an extra Cr atom in amorphous InGaZnO4, charge +3, Fermi level at mid-gap, mean over cells' lowest sites
functional: PBEsol on r2SCAN geometries
remark: not checked against measurements; a learned potential made the glass; an electronic state is unsure
E_sol vs. bulk Cr: -3.47 eV
solution energy relative to a free Cr atom: -8.21 eV

adsorbed Sn cluster of size n = 2 on an isolated MoS2 monolayer with a 1/16 fraction of S vacancies in its top S plane, lowest form found, unreacted with the surface
functional: rev-vdW-DF2
remark: the same calculation in r2SCAN+rVV10 missed its lab check; the program warned about an electronic state; the flat form isn't level
cohesive energy per atom of the adsorbed cluster, including its bonding to the surface, vs. free atoms (positive = bound): 3.07 eV

zinc-blende gallium arsenide, S(As)–V(Ga) complex, charge 0, spin 1, about Cs symmetry, nucleus: As with 4 Ga at 2.45 to 2.48 Å, 4.09 Å from the atom with the most spin, mean of 2 alike
functional: PBEsol on HSE06 geometries
remark: the ground state is unsure
quadrupole coupling constant e²qQ/h of ⁷⁵As: 10.1 MHz
spin density integrated over the atom's Voronoi cell: 0.045 electrons

gaseous PCl5, name: phosphorus pentachloride
functional: G0W0@ωB97X-D3(BJ)//ωB97X-D3(BJ)
remark: not checked against measurements
ionization energy of occupied level 10, counted from the highest, degenerate levels grouped: 20.3 eV
ionization energy of occupied level 11, counted from the highest, degenerate levels grouped: 24.8 eV
ionization energy of occupied level 12, counted from the highest, degenerate levels grouped: 25.5 eV
ionization energy of occupied level 13, counted from the highest, degenerate levels grouped: 26.6 eV
ionization energy of occupied level 14, counted from the highest, degenerate levels grouped: 28.8 eV

Si–O bond cleavage in SiF3-OSi(OH)3 (a cluster model of SiO2) by HF in aqueous solution, 4 further explicit waters, etchant at 1 mol/L, associative path
functional: ωB97M-V/SMD//B3LYP-D4
remark: this method missed its lab check; the change with temperature is unreliable
activation free energy at 80 °C (largest rise from the reactants or any earlier minimum): 36.7 kJ/mol
common logarithm of the transition-state theory (TST) rate per bond per second in 1 molar etchant at 80 °C: 7.4

α-In2Se3-type single layer of AlInSe2Te whose five atomic planes run Se, Al, Te, In, Se from the bottom up, relaxed from a polar start, fourfold metal below and sixfold above
functional: r2SCAN+rVV10
remark: not checked against measurements; another form is lower than the polar one
distance between the top and bottom atomic planes: 6.80 Å
height of the central anion layer above the metals' mean position: 0.290 Å
out-of-plane polarization P_2D (positive upward): -12.55 pC/m
electrostatic potential difference (top vacuum minus bottom vacuum): -1.417 V

amorphous 1:2:1 indium-gallium-zinc oxide, Ga atom (bonded to 4 O at 1.81 to 1.94 Å), defect-free, quenched sample 6
functional: r2SCAN with semicore states
remark: such values missed their lab check; a learned potential made the glass
⁷¹Ga C_Q: 19.9 MHz

thermal ALD, Co(tmeda)Cl2 → (CH3)2NNH2, Co on Co(0001), doses: 10 Pa for 2 s then 100 Pa for 10 s, with 5 s purges, tmeda: tetramethylethylenediamine
functional: a mean-field microkinetic model on RPBE//rev-vdW-DF2 (worse than guessing on published processes)
remark: this model missed its lab check; the model has no sink for the precursor's carbon, so any that stays limits growth; saturation is unsure, as dense layers rebuild the surface; no growth of Co; that may be false, as this functional puts deposition too far uphill
net Co gain per ALD cycle at a substrate temperature of 200 °C: 0.00 atoms/nm²
net Co gain per ALD cycle at a substrate temperature of 300 °C: 0.00 atoms/nm²
net Co gain per ALD cycle at a substrate temperature of 400 °C: 0.00 atoms/nm²

polar-oriented Al0.25Ga0.75N with Si3N4 overlayers, Al atom (bonded to 4 N at 1.88 to 1.91 Å; 4.5 Å from the defect's centre; 5.8 Å into the Al0.25Ga0.75N from the interface at the metal face (0001) of Al0.25Ga0.75N) at interstitial H (charge +1; 3.9 Å into the Al0.25Ga0.75N from the interface at the metal face (0001) of Al0.25Ga0.75N) in a stack
functional: HSE06 ΔSCF
remark: atoms' shifts narrowly missed their lab check; one small model of the interface; the frozen core made Al's shifts 12% off in test molecules
Al 2p binding energy shift referenced to the average in the interior of defect-free Al0.25Ga0.75N: 0.26 eV

reaction Co(CH2CHCH2)(CO)3* → Co(CH2CHCH)(CO)3* + H* on Si-terminated CoSi2(111) precovered with 5.4 CH3 per nm², 1.49 nm² cell
functional: rev-vdW-DF2
remark: the surface itself rearranges
TS C···H distance (bond cleavage): 1.45 Å
imaginary frequency of the transition state (magnitude, rigid slab): 1116 1/cm
net Bader charge of the adsorbate at the transition state: -2.06 e
ZPE correction to E_a,fwd: -0.20 eV

the reaction Rh(C2H4)2(acac)* → Rh(C2H4)2* + acac* on Rh(111) precovered with 11.4 Al per nm², 1.57 nm² cell, acac: acetylacetonate
functional: harmonic transition-state theory on optB88-vdW//rev-vdW-DF2
remark: the same calculation in rev-vdW-DF2 missed its lab check on clean surfaces' barriers; the surface itself rearranges; it may split as it lands; the layer has a lower arrangement that the search missed; the search may have missed a lower arrangement of the layer; may be too fast, as any rise to the separated fragments isn't counted
lg(k_fwd/s⁻¹) at 200 °C: 9.4
lg(k_fwd/s⁻¹) at 300 °C: 10.2
lg(k_fwd/s⁻¹) at 400 °C: 10.7

beta-Ga2O3 [C2/m], interstitial Al, charge +3, no free-carrier scattering, 1e20 defects/cm³, averaged over directions
functional: HSE06 (partly with r2SCAN force constants) + T-matrix and Boltzmann transport
remark: the same calculation in r2SCAN missed its lab check on dopants that give free carriers; the defect's scattering is probably a little low; probably a little high, from the phonon mesh
lattice thermal conductivity reduction at 300 K: 32 %
additional thermal resistivity at 300 K: 28 m K/kW

amorphous 3:1:1 indium-gallium-zinc oxide, O atom (bonded to 2 In and 2 Ga; 3.81 Å from the defect) at interstitial H (charge +1; as a hydroxyl; nearest metals In at 2.6 Å, Ga at 2.7 Å, In at 2.7 Å, In at 2.8 Å and In at 2.8 Å)
functional: DFT-r2SCAN
remark: such values missed their lab check; a learned potential made the glass; the sign means little, as η is near 1
oxygen-17 quadrupolar coupling C_Q: 2.02 MHz
asymmetry η_Q of the quadrupole coupling tensor: 0.98

rutile tin dioxide, Cr(Sn), charge +1, spin 1/2, about D2h symmetry, nucleus: O with 1 Cr at 1.90 Å and 2 Sn at 2.12 to 2.14 Å, 1.9 Å from the atom with the most spin, mean of 4 alike
functional: DFT-HSE06
remark: the ground state is unsure
smallest-magnitude principal value of the ¹⁷O hyperfine tensor: 3.76 MHz
principal component of A(¹⁷O) with the second-largest magnitude: -7.54 MHz
oxygen-17 hyperfine interaction tensor eigenvalue farthest from zero: 26.2 MHz
core-polarization contribution to the ¹⁷O isotropic hyperfine coupling constant: -9.34 MHz

monoclinic zirconia, Si(Zr), neutral, Si relaxed off the site
functional: DFT-PBEsol
d(Si–O) for the 7th closest O atom among the neighbours of Si and of its initial site: 2.92 Å
Si–O bond-stretching force constant (7th closest O atom among the neighbours of Si and of its original site): -1.2 eV/Å²

amorphous 3:1:2 indium-gallium-zinc oxide, In atom (bonded to 5 O; 3.03 Å from the defect) at an O vacancy (charge +2; the missing O was bonded to 3 In; nearest metals In at 2.5 Å, In at 2.6 Å, In at 3.0 Å, Zn at 3.2 Å and Zn at 3.4 Å)
functional: LAK on r2SCAN geometries
remark: such values missed their lab check, which had only other elements; a learned potential made the glass
¹¹⁵In nuclear quadrupole coupling constant (C_Q): 436 MHz